Computed values

| crystal | space group | system | functional | result | observed |
|---|---|---|---|---|---|
| InAlNbSe5 | P63mc | - | r²SCAN+rVV10 | E_form -0.81 eV atom⁻¹ | - |
| Al3MoO6 | R-3 | - | r²SCAN+U | largest atom-resolved magnetic moment 1.70 μ_B; magnetization 0.00 T; energetic preference for ferromagnetism over the lowest-lying alternative ordering -11 meV per magnetic atom | - |
| Ag3F8 | P21/c | (11-1) slab | r²SCAN | γ_surf 0.23 J/m2 | - |
| Cs4AgAu3 | Im-3m | (111) slab | r²SCAN | γ_surf 0.22 J/m2 | - |
| Ag4CoS3 | Cc | - | r²SCAN+rVV10 | largest atom-resolved magnetic moment 2.24 μ_B; magnetization 0.00 T; energetic preference for ferromagnetism over the lowest-lying alternative ordering -54 meV per magnetic atom | - |
| Fe13Sn3 | Pm-3m | - | r²SCAN | atomic volume 13.3 Å3/atom | - |
| Sc5Co8Sn3 | Pm-3m | - | r²SCAN | atomic volume 15.2 Å3/atom | - |
| CdZn3Si4As8 | P1 | - | HSE | E_form -0.24 eV atom⁻¹ | - |
| La2S5 | Immm | - | r²SCAN+rVV10 | E_form -1.55 eV atom⁻¹ | - |
| Ga2GeSb | Cm | - | r²SCAN+rVV10 | E_form -0.06 eV atom⁻¹ | - |
| Ge | I-42d | (110) surface | r²SCAN | γ_surf 0.50 J/m2 | Ge (Fd-3m): surface energy 1.06 J/m² ({111} implied) |
| Ca4HfAs4 | P21/c | - | r²SCAN | volumetric mass density 4.42 g cm⁻³; E_hull (compound itself excluded from the hull) 63 meV per atom; atomization energy per atom 4.21 eV atom⁻¹ | - |